Simulation summary

formula; space group; system; theory; result
ζ-V₂O₅; -; conduction-band electrons; HSE06 + spin-orbit coupling; "absolute Seebeck coefficient S(T = 300 K) at doping level N = 1e+18 cm⁻³ -626 μV/K; absolute Seebeck coefficient S(T = 300 K) at doping level N = 1e+19 cm⁻³ -427 μV/K; absolute Seebeck coefficient S(T = 300 K) at doping level N = 1e+20 cm⁻³ -231 μV/K; absolute Seebeck coefficient S(T = 300 K) at doping level N = 1e+21 cm⁻³ -51 μV/K"
Mg₂CdZn₂S₅; I4̄m2; p-type conduction; r2SCAN + spin-orbit coupling; "absolute Seebeck coefficient S(T = 300 K) at doping level N = 1e+18 cm⁻³ 642 μV/K; absolute Seebeck coefficient S(T = 300 K) at doping level N = 1e+19 cm⁻³ 445 μV/K; absolute Seebeck coefficient S(T = 300 K) at doping level N = 1e+20 cm⁻³ 250 μV/K; absolute Seebeck coefficient S(T = 300 K) at doping level N = 1e+21 cm⁻³ 88 μV/K"
DyAgTe2; P-421m; holes; HSE06 hybrid DFT; "absolute Seebeck coefficient S(T = 300 K) at doping level N = 1e+18 cm⁻³ 375 μV/K; absolute Seebeck coefficient S(T = 300 K) at doping level N = 1e+19 cm⁻³ 188 μV/K; absolute Seebeck coefficient S(T = 300 K) at doping level N = 1e+20 cm⁻³ 74 μV/K; absolute Seebeck coefficient S(T = 300 K) at doping level N = 1e+21 cm⁻³ 43 μV/K"
AgMg₂AlSe₄; I4̄2m; conduction-band electrons; HSE06 + spin-orbit coupling; "absolute Seebeck coefficient S(T = 300 K) at doping level N = 1e+18 cm⁻³ -282 μV/K; absolute Seebeck coefficient S(T = 300 K) at doping level N = 1e+19 cm⁻³ -113 μV/K; absolute Seebeck coefficient S(T = 300 K) at doping level N = 1e+20 cm⁻³ -29 μV/K"